Computed values

Calculations on Cs4PtCN2 [C2/m] (no spin) with DFT (r2SCAN) yield a calculated minimum direct band gap of 1.70 eV. With PBE0, we obtain for YbHfO3 [Pnma] an electronic band gap at the PBE0 level of 3.05 eV. Calculations on IrF3 [R-3c, #167] with DFT (r2SCAN) yield a bulk modulus B0 of 67 GPa. Calculations on CsLuHf2O6 [Immm, #71] with r²SCAN+rVV10 yield a formation enthalpy of -3.52 eV atom⁻¹. With DFT (r2SCAN), we obtain for Li4MgAs2 [R3m, #160] a net magnetization of 0.00 Bohr magnetons per atom. With DFT (r2SCAN), we obtain for KIOF4 [P1, #1] a density ρ of 3.20 g/cm3, an energy relative to competing phases of -37 meV per atom and an E_coh of 3.08 eV atom⁻¹. Calculations on CrSbO4 [Cmmm] with r²SCAN+U+rVV10 yield a volume per atom of 10.7 Å3/atom. With r²SCAN+U, we obtain for CsCoCl3 [P6_3/mmc, #194] a max. AM spin splitting of 0.05 eV and an energy of the lowest non-altermagnetic order relative to the lowest altermagnetic order of -0.2 meV per magnetic atom. With r²SCAN+rVV10, we obtain for CdFeIn2Cl4 [I-4] a density ρ of 4.49 g/cm3, an energy relative to competing phases of 236 meV per atom and an E_coh of 2.91 eV atom⁻¹. Calculations on WBr2F [Cmcm, #63] with r²SCAN+U+rVV10 yield a net magnetization of 0.00 Bohr magnetons per atom. Calculations on Mg2CuAs2 [P3m1] with DFT-PBEsol yield a calculated Eg of 0.00 eV. Calculations on Hf(TeO3)2 [P-3, #147] with DFT-PBE yield a net magnetization of 0.00 Bohr magnetons per atom.